DFT results

We ran r2SCAN on CaNiMnGe2 (space group I-4m2) and found that its lowest optical phonon at the zone centre (negative if imaginary) is 89.02 cm⁻¹.
We ran HSE06 on PdAuIn₂ (space group No. 164) (-3% biaxial strain in the (0001) plane) and found that its lowest optical phonon at the zone centre (negative if imaginary) is 91.38 cm⁻¹.